DFT results

Formula  Case  Method  Minimum O–Mo separation [angstrom]  Bader charge of the O solute [e]  Voronoi volume of the O solute [Å3]
asymmetric Σ33 CSL boundary in bcc Mo with interstitial O, planes (-2 -13 5)/(-3 -3 2), misorientation 33.6°  rank 57 among 90 sites, lowest MLIP energy first, solute density 0.72 nm⁻²  DFT (r2SCAN)  1.97  -1.25  11.1